LDA + Landauer transport predicts that Mn solute at the fcc Cu Σ7 (321)[-111] STGB (substitutional at Cu site, 4.18 solute atoms/nm²) (remark: the same calculation in r2SCAN missed its lab check on pure metals' clean boundaries; the solute changed the boundary's structure; the functionals differ widely on the added resistance; what a magnetic solute adds depends strongly on the functional; may not be converged) has a spin-up RA product of 0.383 fΩ m² and a spin-down resistance-area product of 0.731 fΩ m².